Simulation summary

Q: What does WC give for Ca substituting for In in PdIn (space group Pm-3m) (1 in 16)?
A: The near-Fermi-level density of states (DOS, window half-width ≈ 0.4 eV) is 0.367 states/eV per atom.

Q: What does DFT (PBEsol) give for V<sub>4</sub>Ru<sub>3</sub>Co (space group P4/mmm, no. 123)?
A: The near-Fermi-level density of states (DOS, window half-width ≈ 0.4 eV) is 1.421 states/eV per atom, the spin polarization near the Fermi level is -4.24 % and the largest atomic spin magnetic moment is 0.949 μB.

Task: estimate the HSE06 hybrid DFT result for Cd<sub>6</sub>Hg<sub>12</sub>Zn<sub>3</sub>Te<sub>19</sub>I<sub>2</sub> (space group P1, no. 1) (far pair).
Answer: calculated E<sub>LUMO</sub> − E<sub>HOMO</sub> 0.000 eV

Task: estimate the PET-OMat-S+D3(BJ) (machine-learned potential) result for CuAg<sub>2</sub>TaSSe<sub>3</sub> (space group Cm, no. 8).
Answer: transverse sound velocity v<sub>t</sub> of the polycrystalline aggregate 1.611 km s⁻¹ and elastic-constant Debye temperature T<sub>D</sub> 182.0 K